- ordered Ba0.8Ca0.2Te (space group R-3m, rhombohedral): PBEsol E_f -1.75 eV/atom
- aluminum arsenate (space group F-43m, cubic): HSE06 E_f -2.08 eV/atom; vs experimental value: AlAsO4 (P3121): formation enthalpy = -1431.1 kJ/mol (298.15 K)